Calculated properties

Formula; Symmetry; Case; Method; Remark; Work function [eV]
BaLa4; I4/mmm; (101) surface, film 11.0 angstroms in thickness; hybrid DFT (HSE06); -; 2.76
Hf5Zr2N2; C2/m; (010) surface, film 8.8 angstroms in thickness; hybrid DFT (HSE06); -; 3.41
RuB; I41md; (110) surface, film 7.0 angstroms in thickness; hybrid DFT (HSE06); -; 4.27
Mg2ScZn; I4/mmm; (100) surface, film 4.5 angstroms in thickness; DFT (PBEsol); -; 3.67
CuNi3Sn2Sb; Cm; (010) surface, film 9.9 angstroms in thickness; DFT (PBEsol); -; 4.64
MoMn2Ga; Fm-3m; (110) surface, film 6.2 angstroms in thickness; BEEF-vdW; doubtful; 4.63
Y2PtSi; Amm2; (010) surface, film 5.9 angstroms in thickness; DFT (r2SCAN); -; 3.65
Sc4SiPS2; I-4m2; (100) surface, film 13.1 angstroms in thickness; hybrid DFT (HSE06); -; 3.45